Simulation summary

| Formula | System | Method | Remark | Lowest diagonal component of the elastic dipole tensor in its principal axes, for charge state +2 and a Fermi level at the valence band edge (positive if it swells the crystal) [eV] | P2 (principal elastic dipole components ordered P1 ≤ P2 ≤ P3, positive = expansive), q = +2, EF = E_VBM [eV] | Maximum principal elastic dipole, charge +2, EF − E_VBM = 0 (positive for expansion) [eV] |
|---|---|---|---|---|---|---|
| monoclinic hafnium oxide | molybdenum at an interstitial site, energetically preferred configuration in each charge state | HSE06 | the supercell may bias an open shell's anisotropy; not checked against measurements | -3.3 | 15.6 | 22.6 |